Calculated properties

[r2SCAN+rVV10] bare β-Ga2O3(010), top Ga atom (originally bonded to 3 O) carrying 3 CH3COO (the surface has 3 H on its O atoms), 1.37 nm² cell (remark: a state may be metastable; the surface is metastable, as it has a lower form): Bader charge of the Ga atom = 2.02 e, total Bader charge of the ligands = -2.05 e, outward displacement of the Ga atom = 1.80 Å, length of the Ga atom's shortest bond to the surface = 1.88 Å, number of the Ga atom's remaining bonds to the surface = 2